Computed values

1. Sc4CuAgGa2 (space group R-3m): r2SCAN meta-GGA mean Bader charge (Sc) 1.48 e, mean Bader charge (Cu) -1.35 e, mean Bader charge (Ag) -1.32 e, mean Bader charge (Ga) -1.63 e